Calculated properties

In experiments on GeO2 (rutile, P42/mnm) at ambient pressure, the highest zone-centre phonon is 870 cm⁻¹ (B2g Raman). Calculations on rutile GeO2 (under an applied pressure of 3 GPa) with TPSS (remark: without LO-TO splitting) yield an ω_max(Γ) of 838 cm⁻¹. Calculations on rhombohedral ordered PbS0.5Se0.5 (R-3m) with SevenNet-l3i5 (machine-learned potential) yield an E_f of -0.55 eV per atom. Calculations on rock-salt SnTe (Fm-3m) (+1% biaxial strain in the (110) plane) with DFT-PBEsol yield an E_strained − E_unstrained of 1.562 meV atom⁻¹ and an average in-plane stress (tensile positive) of 0.905 GPa. Calculations on tetragonal Ag2CuIn (P4/mmm) with DFT (LDA) yield an electronic DOS in a window of about ±0.2 eV centered on the Fermi energy of 0.279 states/eV per atom and a Fermi velocity averaged over the Fermi surface of 11.71 10⁵ m/s.